First-principles data

monoclinic ZrO2 (P21/c), Al on Zr's site next to Ta on Zr's site, charge +1, spin 1/2, about C1 symmetry, nucleus: Zr with 7 O at 2.04 to 2.36 Å, 2.36 Å from the atom with the most spin | HSE06 (remark: a lower, rearranged state exists; the isotropic part lacks core polarization) | Zr-91 spin-dipolar hyperfine constant A_dip (A∥ = A_iso + 2A_dip) 0.60 MHz